Computed values

[r2SCAN+rVV10] antipolar Pbca HfO2 (211) slab in vacuum (5 cation layers), indices for (a, b, c) = (10.0, 5.2, 5.0) Å, 4 H2O(ads) per 89 Å² on each side (remark: not checked against measurements): total energy referenced to the bulk monoclinic (P21/c) crystal and isolated H2O molecules at T = 0 K = 167.1 meV per cation, energy of the parent bulk crystal relative to the bulk monoclinic (P21/c) phase = 24.0 meV per cation
[PBEsol on r2SCAN+rVV10 geometries] Pbcn ZrO2 (101) slab in vacuum (8 cation layers), indices for (a, b, c) = (5.0, 5.6, 5.2) Å, 3 H2O(ads) per 41 Å² on each side (remark: not checked against measurements; the Pbcn crystal isn't quite a minimum): total energy referenced to the bulk monoclinic (P21/c) crystal and isolated H2O molecules at T = 0 K = 88.5 meV per cation
[r2SCAN+rVV10] M-phase (P21/c) Hf0.5Zr0.5O2 (111) film with 5 layers of metal ions and vacuum on both sides, alternating planes of hafnium and zirconium, uptake of 5 H2O per 49 Å² cell on each face (remark: not checked against measurements): total energy referenced to the bulk monoclinic (P21/c) crystal and isolated H2O molecules at T = 0 K = -134.3 meV per cation